First-principles data

Calculations on gaseous SiH2(N(CH3)2)2 with ωB97X-D3(BJ) yield a molecular dipole moment of 0.93 D.
Calculations on an isolated O⁰–K⁰ atom pair (lowest electronic state found, positive if the K end is positive) with scalar-relativistic r2SCAN yield a dipole at 0.35 Å internuclear separation of 2.07 D, a dipole at 0.4 Å internuclear separation of 0.35 D, a dipole at 0.45 Å internuclear separation of -1.38 D, a dipole at 0.5 Å internuclear separation of 0.76 D, a dipole at 0.6 Å internuclear separation of 0.50 D and a dipole at 0.7 Å internuclear separation of -0.08 D.
Calculations on gaseous Ge3NH9 (SMILES [GeH3][N]([GeH3])[GeH3]) (from the crystal with space group P-1, 2 formula units per primitive cell, hypothetical packing copied from the Si analogue) with rev-vdW-DF2 yield a molecular dipole moment of 0.02 D, a minimum harmonic wave number of 39 cm⁻¹ and a Ge-N bond length (avg.) of 1.855 Å.
Calculations on an isolated Sc⁰–In⁰ atom pair (lowest electronic state found, positive if the In end is positive) with scalar-relativistic r2SCAN yield a dipole at 0.3 Å internuclear separation of 2.74 D, a dipole at 0.35 Å internuclear separation of 1.75 D, a dipole at 0.4 Å internuclear separation of -2.66 D, a dipole at 0.45 Å internuclear separation of -3.07 D, a dipole at 0.5 Å internuclear separation of -3.16 D and a dipole at 0.6 Å internuclear separation of -3.99 D.
Calculations on gaseous [Zn(iBu)2]2 with PBE0-D3(BJ) yield a dipole moment μ of 0.40 D, a HOMO level of -6.59 eV, a calculated HOMO–LUMO gap of 6.14 eV, an E_ZPVE of 1271.3 kJ/mol, a S°_298 of 757 J/(mol K) and a calculated harmonic wavenumber of the strongest IR absorption band of 3113 cm⁻¹.
With PBE0-D3(BJ), we obtain for gaseous NiCl2(PMe3)2 (remark: a ground state's spin is unsure) a dipole moment μ of 0.01 D, a HOMO level of -6.33 eV, a calculated HOMO–LUMO gap of 5.07 eV, an E_ZPVE of 611.5 kJ/mol, a S°_298 of 575 J/(mol K) and a calculated harmonic wavenumber of the strongest IR absorption band of 966 cm⁻¹.
With scalar-relativistic r2SCAN, we obtain for an isolated Ca⁰–I⁰ atom pair (lowest electronic state found, positive if the I end is positive) a dipole at 2 Å internuclear separation of -2.66 D, a dipole at 2.2 Å internuclear separation of -2.46 D and a dipole at 2.4 Å internuclear separation of -2.75 D.
With PBE0-D3(BJ), we obtain for gaseous Ba(dmae)2 (dmae: 2-dimethylaminoethoxo) a dipole moment μ of 4.60 D, a HOMO level of -5.62 eV, a calculated HOMO–LUMO gap of 4.86 eV, an E_ZPVE of 750.8 kJ/mol, a S°_298 of 548 J/(mol K) and a calculated harmonic wavenumber of the strongest IR absorption band of 2968 cm⁻¹.
Calculations on gaseous SiCl2(OH)2 (name: dichlorodihydroxysilane) with ωB97M-V without VV10//ωB97X-D3(BJ) yield a molecular dipole moment of 0.45 D.
Calculations on gaseous Al(C2H5)Br2 with PBE0-D3(BJ) yield a permanent dipole moment of 2.04 D, a HOMO energy of -8.14 eV, a calculated HOMO-LUMO gap of 7.03 eV, a zero-point energy, E_ZPE of 176.4 kJ/mol and an absolute entropy at 298 K and standard pressure of 388 J/(mol K).
With ωB97M-V without VV10//ωB97X-D3(BJ), we obtain for gaseous MoCl(CO)5 (name: pentacarbonylchloromolybdenum) a molecular dipole moment of 3.19 D.
With scalar-relativistic r2SCAN, we obtain for an isolated Sc⁰–Hg⁰ atom pair (lowest electronic state found, positive if the Hg end is positive) a dipole at 2.2 Å internuclear separation of -1.56 D, a dipole at 2.4 Å internuclear separation of -1.52 D, a dipole at 2.6 Å internuclear separation of -1.55 D and a dipole at 2.8 Å internuclear separation of 0.24 D.
Calculations on gaseous Fe(CO)5 (from the crystal with space group C2/c, 2 formula units per primitive cell) with rev-vdW-DF2 yield a molecular dipole moment of 0.01 D, a minimum harmonic wave number of 50 cm⁻¹ and a Fe-C bond length (avg.) of 1.794 Å.
Calculations on gaseous SnMe3(iPr-amd) (iPr-amd: N,N'-diisopropylacetamidinato) with PBE0-D3(BJ) yield a dipole moment μ of 2.12 D, a HOMO level of -5.84 eV, a calculated HOMO–LUMO gap of 5.52 eV, an E_ZPVE of 925.7 kJ/mol, a S°_298 of 630 J/(mol K) and a calculated harmonic wavenumber of the strongest IR absorption band of 1656 cm⁻¹.
Calculations on gaseous HfOCl2 (name: dichlorooxohafnium) with ωB97M-V without VV10//ωB97X-D3(BJ) yield a molecular dipole moment of 3.07 D.
Calculations on gaseous Hf(SiH2Cl)Cl3 with ωB97X-D3(BJ) yield a molecular dipole moment of 2.55 D.